First-principles data

| compound | space group | case | measured | functional | remark | result |
|---|---|---|---|---|---|---|
| monoclinic AgBr₄In | P2₁/c, No. 14 | - | - | PBEsol | - | V/N 28 Å³/atom |
| SnGeO4 | Cmmm | - | - | SevenNet-l3i5 (machine-learned potential) | - | V/N 11 Å³/atom |
| tetragonal GeHfO₈Zr₂ | I4̄, No. 82 | - | - | PBE | doubtful: it includes the strain energy of another functional's geometry | enthalpy of formation -3.0 eV atom⁻¹ |
| InGaAlAs3 | P3m1 | Sn substituting for In, 1 in 4 | - | SCAN | doubtful: it includes the strain energy of another functional's geometry | ΔE_sub 1.2 eV |
| monoclinic CGe₃Si₃Sn | Cm, No. 8 | - | - | PET-OMAD-S (machine-learned potential) | - | bulk elastic modulus 89 GPa |
| CuPt-ordered AsGa₂Sb | - | neutral point defect V_As, relative to the pure elements, supercell of 28 atoms | - | PET-OMAD-S (machine-learned potential) | - | formation enthalpy 2.4 eV |
| Janus PtSSe | P3m1 | sheet, 1 layer | - | LDA | - | computed band gap Eg 1.5 eV |
| tetragonal Pb₃SSeTe (110) | I4mm, No. 107 | 9.3 Å thick film | - | PBEsol | - | electron affinity 3.8 eV |
| TaNbC2 | Pmm2 | neutral Nb-on-Ta antisite, 32-atom cell, from the pure elements | - | PBE | doubtful: it includes the strain energy of another functional's geometry | formation enthalpy 0.1 eV |
| cubic Mg₃O₄Zn | Pm3̄m, No. 221 | point defect Cu_Mg, 1/12 substitution | - | B3LYP | - | computed energy gap between occupied and unoccupied states 3.005 eV; total spin magnetic moment of the cell 1 μB; max. atomic spin moment ms 0.731 μB |
| wurtzite InP | P63mc | - | InP (F-43m): formation enthalpy -88.7 kJ/mol (298 K) | PBE+rVV10L | doubtful: it includes the strain energy of another functional's geometry | enthalpy of formation -0.2 eV atom⁻¹ |
| NaSb | P21/c | (001) surface, 16.7 Å film | - | PBE | - | specific surface energy 0.2 J m⁻² |
| tetragonal As₂BaPd₂ | P4/mmm, No. 123 | neutral point defect V_Pd, relative to the pure elements, supercell of 30 atoms | - | PBE | - | formation enthalpy 0.8 eV |
| Ga2AlSb3 | I-4m2 | (100) surface, 8.8 Å film | - | PET-OMAD-S+D3(BJ) (machine-learned potential) | - | specific surface energy 0.8 J m⁻² |
| Ge2Bi2S5 | Cm | - | - | PBEsol | - | computed band gap Eg 0.4 eV |
| Heusler Co₂SnV | - | - | - | PBE | doubtful: the average over energy may be far from the value at the Fermi level itself, and can even change the other way | spin polarisation of the electronic states near the Fermi level 57.75 % |